DFT (LDA) gives In5P2Sb3 (Immm) an electronic density of states near the Fermi level (within about 0.2 eV) of 0.571 states/eV per atom. AM05 predicts that a (110) slab of MnFe2Ge (about 8 Å thick, with Co for the outermost Fe) has an electronic density of states near the Fermi level (within about 0.2 eV) of 0.978 states/eV per atom, a spin polarization near EF of -27.00 % and a maximum local spin moment of 3.143 μ_B.